Computed values

1. Al(CH₃)₂Br on Al-terminated D0₂₃-ZrAl₃(110): detailed balance with unit sticking on r²SCAN+rVV10//rev-vdW-DF2 (remark: the same calculation in rev-vdW-DF2 missed its lab check on binding energies; some starts fell apart, so it may be short-lived) log10(kd/s⁻¹) for desorption at 200 °C 0.7, log10(kd/s⁻¹) for desorption at 300 °C 3.6, log10(kd/s⁻¹) for desorption at 400 °C 5.7
2. HCOOH on Ir(100): detailed balance with unit sticking on optB88-vdW//rev-vdW-DF2 (remark: the same calculation in rev-vdW-DF2 missed its lab check on binding energies) log10(kd/s⁻¹) for desorption at 200 °C 7.6, log10(kd/s⁻¹) for desorption at 300 °C 9.1, log10(kd/s⁻¹) for desorption at 400 °C 10.1
3. PF₃* on Al/Ru-terminated RuAl(110): detailed balance with unit sticking on optB88-vdW//rev-vdW-DF2 (remark: the same calculation in rev-vdW-DF2 missed its lab check on binding energies) log10(kd/s⁻¹) for desorption at 200 °C -4.1, log10(kd/s⁻¹) for desorption at 300 °C -0.5, log10(kd/s⁻¹) for desorption at 400 °C 1.9